formula	space group	system	functional	remark	result
V4Mo3Ru2	P-3m1	at 2 GPa	DFT-LDA	-	DOS near E_F (about ±0.2 eV) 0.728 states/eV per atom
Ti7Ni	I4/mmm	-	DFT-LDA	-	DOS near E_F (about ±0.2 eV) 1.688 states/eV per atom
FeIn	P6/mmm	spins parallel	TM	-	DOS near E_F (about ±0.2 eV) 0.501 states/eV per atom; spin polarisation of the electronic states near the Fermi level -29.08 %; largest atomic spin magnetic moment 2.138 Bohr magnetons
Cu7Pb	I4/mmm	on the lattice of Fe7Pb	DFT-LDA	-	DOS near E_F (about ±0.2 eV) 0.291 states/eV per atom
AuIn2	Fm-3m	+3.6% shear strain between [001] and [110]	r²SCAN	doubtful: the k-mesh, or the interpolation on it, may be too coarse	DOS near E_F (about ±0.2 eV) 0.334 states/eV per atom; average electron speed at the Fermi level 11.79 10⁵ m/s
Au2SnSb2	R-3m	+3% biaxial strain in the (0001) plane	WC	-	DOS near E_F (about ±0.2 eV) 0.502 states/eV per atom
W3Mo2Ru3	Pm	at 20 GPa	LDA+SOC	-	DOS near E_F (about ±0.2 eV) 0.956 states/eV per atom
Sc2C	P-3m1	-0.75% biaxial strain in the (0001) plane	WC	-	DOS near E_F (about ±0.2 eV) 0.893 states/eV per atom; average electron speed at the Fermi level 2.102 10⁵ m/s
Rh5Pt3	I-4m2	on the lattice of Co5Pt3	optPBE-vdW	-	DOS near E_F (about ±0.2 eV) 1.341 states/eV per atom
HfPdFeGa	F-43m	-	r²SCAN	not the ground state	DOS near E_F (about ±0.2 eV) 0.539 states/eV per atom; average electron speed at the Fermi level 3.956 10⁵ m/s; spin polarisation of the electronic states near the Fermi level -8.86 %; polycrystalline shear modulus in the Voigt-Reuss-Hill approximation 53.58 GPa; polycrystalline Young's modulus (Hill) 143.2 GPa; C11 195.5 GPa
Cu7Cd	Fm-3m	at 10 GPa	LAK	-	DOS near E_F (about ±0.2 eV) 0.286 states/eV per atom
IrCu3	C2/m	-	r²SCAN	-	DOS near E_F (about ±0.2 eV) 0.645 states/eV per atom; average electron speed at the Fermi level 4.074 10⁵ m/s
HfZrPtCo	F-43m	-	MS0	-	DOS near E_F (about ±0.2 eV) 0.883 states/eV per atom; average electron speed at the Fermi level 3.428 10⁵ m/s; spin polarisation of the electronic states near the Fermi level -15.03 %; largest atomic spin magnetic moment 1.684 Bohr magnetons
Tl2AgSb	Amm2	-	r²SCAN	-	DOS near E_F (about ±0.2 eV) 0.305 states/eV per atom; average electron speed at the Fermi level 7.967 10⁵ m/s
MgIrZn2O6	R3	at 5 GPa	WC	-	DOS near E_F (about ±0.2 eV) 0.611 states/eV per atom
Ta3B2	P4/mbm	+1.5% uniaxial strain along [100], other dimensions held	GGA-PBEsol	-	DOS near E_F (about ±0.2 eV) 0.272 states/eV per atom; ΔE vs. the undeformed cell 4.356 meV per atom; σ (uniaxial, tension positive) 7.978 GPa
Ti5Ru3	P4/mmm	+2.4% biaxial strain in the (100) plane, other dimensions held	GGA-PBEsol	-	DOS near E_F (about ±0.2 eV) 0.764 states/eV per atom; ΔE vs. the undeformed cell 22.97 meV per atom; half-trace of the in-plane stress tensor (compression negative) 9.900 GPa
TiCoPtAl	F-43m	-	r²SCAN+rVV10	-	DOS near E_F (about ±0.2 eV) 0.200 states/eV per atom; average electron speed at the Fermi level 2.923 10⁵ m/s; spin polarisation of the electronic states near the Fermi level 84.47 %; polycrystalline shear modulus in the Voigt-Reuss-Hill approximation 92.63 GPa; polycrystalline Young's modulus (Hill) 239.7 GPa; C11 267.1 GPa
In5N3PAs	R3m	-	rMS-RPBEl	doubtful	DOS near E_F (about ±0.2 eV) 0.075 states/eV per atom
MnRh2Al	P4/mmm	-	vdW-DF2	-	DOS near E_F (about ±0.2 eV) 0.469 states/eV per atom; average electron speed at the Fermi level 3.126 10⁵ m/s; spin polarisation of the electronic states near the Fermi level 65.50 %; largest atomic spin magnetic moment 3.376 Bohr magnetons
PdSn	Pnma	+0.8% uniaxial strain along [010]	SOGGA	-	DOS near E_F (about ±0.2 eV) 0.250 states/eV per atom
NbO2	Fm-3m	-	LDA (VWN)	-	DOS near E_F (about ±0.2 eV) 1.200 states/eV per atom; average electron speed at the Fermi level 1.876 10⁵ m/s
Sc3CoIn2	P4/mmm	at 10 GPa	GGA-PBEsol	-	DOS near E_F (about ±0.2 eV) 0.587 states/eV per atom; orbital magnetic moment of the most magnetic element 0.025 Bohr magnetons; spin polarisation of the electronic states near the Fermi level -1.10 %
Ni6BBi2	Fm-3m	+0.5% uniaxial strain along [110]	r²SCAN	-	DOS near E_F (about ±0.2 eV) 0.787 states/eV per atom; ΔE vs. the undeformed cell 0.020 meV per atom; σ (uniaxial, tension positive) 0.200 GPa
Ti2CuAl	Pmmm	at 16 GPa	GGA-PBEsol	-	DOS near E_F (about ±0.2 eV) 0.794 states/eV per atom
CuZnGa2	Cmcm	-	DFT-LDA	-	DOS near E_F (about ±0.2 eV) 0.256 states/eV per atom
Ca2Pt2In	C2/c	+1.5% biaxial strain in the (100) plane, other dimensions held	HSE	-	DOS near E_F (about ±0.2 eV) 0.287 states/eV per atom; ΔE vs. the undeformed cell 5.139 meV per atom; half-trace of the in-plane stress tensor (compression negative) 2.307 GPa
GaAl3N2As2	Cm	-	AM05	-	DOS near E_F (about ±0.2 eV) 0.045 states/eV per atom
NbCo3NiAg	R3m	at 4 GPa	GGA-PBEsol	-	DOS near E_F (about ±0.2 eV) 1.063 states/eV per atom; spin polarisation of the electronic states near the Fermi level -42.92 %; largest atomic spin magnetic moment 0.820 Bohr magnetons
TaWIrCo5	Amm2	-	r²SCAN+rVV10	-	DOS near E_F (about ±0.2 eV) 0.802 states/eV per atom
Sc2CuC2	C2/m	-	HSE	-	DOS near E_F (about ±0.2 eV) 0.146 states/eV per atom
Ca4AgAu2Bi	R-3m	-	DFT-LDA	-	DOS near E_F (about ±0.2 eV) 0.429 states/eV per atom